Computed values

According to HSE06, RbIF$_{4}$ (space group C2/c, No. 15) has a computed minimum vertical gap between the valence and conduction bands of 4.82 eV, a computed band gap with SOC of 4.60 eV and a computed lowest direct energy gap with spin–orbit effects of 4.74 eV.

According to r²SCAN+U, Rb2Ca2NpO6 (space group C2/m) has a computed minimum vertical gap between the valence and conduction bands of 3.06 eV and a computed band gap with SOC of 2.74 eV.

At the r²SCAN+rVV10 level, TiF4 (space group P21/c) shows a computed minimum vertical gap between the valence and conduction bands of 5.22 eV.

According to HSE06, Cs3TlCa2Br9 (space group P-3m1) has a computed minimum vertical gap between the valence and conduction bands of 0.85 eV and a computed band gap with SOC of 0.67 eV.